crystal	case	method	result
neutral Mg atom interacting with a neutral Co atom in vacuum	most stable electronic state found	scalar-relativistic r2SCAN	energy of the next electron configuration found above the lowest (1.4 Å apart) 0.16 eV; energy of the next electron configuration found above the lowest (1.5 Å apart) 0.13 eV; energy of the next electron configuration found above the lowest (1.8 Å apart) 0.38 eV; energy of the next electron configuration found above the lowest (2 Å apart) 0.25 eV; energy of the next electron configuration found above the lowest (2.2 Å apart) 0.18 eV
neutral Zn atom interacting with a neutral Hg atom in vacuum	most stable electronic state found	scalar-relativistic r2SCAN	energy of the next electron configuration found above the lowest (1.5 Å apart) 0.48 eV; energy of the next electron configuration found above the lowest (1.6 Å apart) 0.75 eV
neutral Be atom interacting with a neutral Ne atom in vacuum	most stable electronic state found	scalar-relativistic r2SCAN	energy of the next electron configuration found above the lowest (0.25 Å apart) 0.29 eV; energy of the next electron configuration found above the lowest (0.3 Å apart) 0.44 eV; energy of the next electron configuration found above the lowest (0.35 Å apart) 0.50 eV; energy of the next electron configuration found above the lowest (0.4 Å apart) 0.81 eV; energy of the next electron configuration found above the lowest (0.45 Å apart) 0.68 eV
neutral Pd atom interacting with a neutral Hf atom in vacuum	most stable electronic state found	scalar-relativistic r2SCAN	energy of the next electron configuration found above the lowest (0.9 Å apart) 0.63 eV; energy of the next electron configuration found above the lowest (1 Å apart) 0.71 eV; energy of the next electron configuration found above the lowest (1.1 Å apart) 0.44 eV; energy of the next electron configuration found above the lowest (1.2 Å apart) 0.17 eV; energy of the next electron configuration found above the lowest (1.3 Å apart) 0.08 eV; energy of the next electron configuration found above the lowest (1.4 Å apart) 0.12 eV
neutral Br atom interacting with a neutral La atom in vacuum	most stable electronic state found	scalar-relativistic r2SCAN	energy of the next electron configuration found above the lowest (1.2 Å apart) 0.26 eV; energy of the next electron configuration found above the lowest (1.3 Å apart) 0.17 eV; energy of the next electron configuration found above the lowest (1.4 Å apart) 0.16 eV; energy of the next electron configuration found above the lowest (1.5 Å apart) 0.18 eV; energy of the next electron configuration found above the lowest (1.6 Å apart) 0.52 eV; energy of the next electron configuration found above the lowest (1.8 Å apart) 0.09 eV
an isolated pair of neutral Li and Y atoms	lowest electronic state found	scalar-relativistic r2SCAN	energy of the next electron configuration found above the lowest (2.4 Å apart) 0.42 eV
neutral N atom interacting with a neutral Ag atom in vacuum	most stable electronic state found	scalar-relativistic r2SCAN	energy of the next electron configuration found above the lowest (1.4 Å apart) 0.92 eV
neutral Ru atom interacting with a neutral Ir atom in vacuum	most stable electronic state found	scalar-relativistic r2SCAN	energy of the next electron configuration found above the lowest (0.4 Å apart) 0.45 eV; energy of the next electron configuration found above the lowest (0.45 Å apart) 0.47 eV; energy of the next electron configuration found above the lowest (0.5 Å apart) 0.64 eV; energy of the next electron configuration found above the lowest (0.6 Å apart) 0.31 eV; energy of the next electron configuration found above the lowest (0.7 Å apart) 0.24 eV; energy of the next electron configuration found above the lowest (0.8 Å apart) 0.16 eV
neutral Sc atom interacting with a neutral Ni atom in vacuum	most stable electronic state found	scalar-relativistic r2SCAN	energy of the next electron configuration found above the lowest (1.6 Å apart) 0.35 eV; energy of the next electron configuration found above the lowest (1.8 Å apart) 0.57 eV
neutral V atom interacting with a neutral Os atom in vacuum	most stable electronic state found	scalar-relativistic r2SCAN	energy of the next electron configuration found above the lowest (0.3 Å apart) 0.92 eV; energy of the next electron configuration found above the lowest (0.35 Å apart) 0.84 eV; energy of the next electron configuration found above the lowest (0.4 Å apart) 0.61 eV; energy of the next electron configuration found above the lowest (0.45 Å apart) 0.08 eV; energy of the next electron configuration found above the lowest (0.5 Å apart) 0.02 eV; energy of the next electron configuration found above the lowest (0.6 Å apart) 0.74 eV
neutral Sr atom interacting with a neutral Zr atom in vacuum	most stable electronic state found	scalar-relativistic r2SCAN	energy of the next electron configuration found above the lowest (0.3 Å apart) 0.06 eV; energy of the next electron configuration found above the lowest (0.5 Å apart) 0.56 eV; energy of the next electron configuration found above the lowest (0.6 Å apart) 0.69 eV; energy of the next electron configuration found above the lowest (0.7 Å apart) 0.59 eV; energy of the next electron configuration found above the lowest (0.8 Å apart) 0.04 eV; energy of the next electron configuration found above the lowest (0.9 Å apart) 0.14 eV
neutral Cl atom interacting with a neutral Hf atom in vacuum	most stable electronic state found	scalar-relativistic r2SCAN	energy of the next electron configuration found above the lowest (1.4 Å apart) 0.71 eV; energy of the next electron configuration found above the lowest (1.5 Å apart) 0.82 eV; energy of the next electron configuration found above the lowest (1.6 Å apart) 0.70 eV; energy of the next electron configuration found above the lowest (1.8 Å apart) 0.54 eV; energy of the next electron configuration found above the lowest (2 Å apart) 0.41 eV